First-principles data

1. MgGeN$_2$ (magnesium germanium nitride) (R3m): PW91 (remark: without LO-TO splitting) highest phonon wavenumber at q = 0 (without LO–TO splitting) 773 1/cm
2. CoNi3 (P63/mmc): GGA-PBEsol volumetric mass density 9.377 g/cc, mean distance to the closest neighbouring atom 2.443 Å, unit-cell edge length a 4.902 Å, c lattice constant 4.000 Å, smallest separation between any nickel atom and another atom 2.442 Å
3. SnSi$_2$Ge$_3$ (Imm2), biaxial ε$_∥$ = +2.4%, (001) plane: HSE (remark: doubtful: the step to a band edge, which was taken from another method's bands, may not hold here) theoretical bandgap energy 0.65 eV
4. YAlInN$_3$ (P3m1): r2SCAN+rVV10 direction-averaged hole mass m$_h$ (harmonic mean) 0.693 m_e, Hill-averaged shear modulus G$_H$ 98.32 GPa, VRH Young's modulus 253.3 GPa, C$_{11}$ 343.0 GPa, C$_{12}$ 150.8 GPa